When a neutral hydrogen interstitial defect in Sr-In-Al compound Sr2In2Al (C2/m, #12) (30-atom supercell, elemental reference states) is calculated with PET-MAD-S 1.6 (machine-learned potential), the formation enthalpy is -0.26 eV.

When a sheet of SnPS3 (R-3, #148) (3L) is calculated with LDA, the ionization potential is 5.91 eV.

When ordered MgZnSi0.5Ge0.5O4 (Cm, #8) is calculated with r2SCAN, the formation energy per atom is -2.25 eV atom⁻¹.

We ran r2SCAN on a neutral vacancy on the strontium sublattice (12-fold site) in strontium palladium antimonide (Sr3Pd4Sb4) (Immm, #71) (periodic cell with 33 atoms) and found that its mean density of states in a window of roughly ±0.4 eV centred on E_F is 0.484 states/eV per atom.